C32H34N2O2Te2 in P-1 was studied in r2SCAN+D3(BJ) (remark: doubtful), where its reciprocal of the direction-averaged inverse hole effective mass equals 2.845 m_0.
Within LDA, Ir$_{2}$V$_{3}$ in P4/mmm (remark: doubtful: it includes the strain energy of another functional's geometry) is found to have a ΔH$_{f}$ of -0.39 eV per atom.